crystal  symmetry  system  method  remark  isotropic ¹⁴N hyperfine coupling a [MHz]  axial ¹⁴N hyperfine coupling b (A∥ = a + 2b) [MHz]  quadrupole coupling eQVzz/h of ¹⁴N [MHz]  net spin on the atom (in its Voronoi cell) [electrons]
h-boron nitride  P6₃/mmc, #194  complex of Be incorporated on the B sublattice and Si incorporated on the B sublattice, at the measured lattice, charge -1, spin 1/2, about C1 symmetry, nucleus: N with 2 B at 1.42 to 1.43 Å and 1 Si at 1.70 Å, 1.7 Å from the atom with the most spin  PBEsol on HSE06 geometries  this charge is never the stable one  19.4  2.48  -1.07  0.051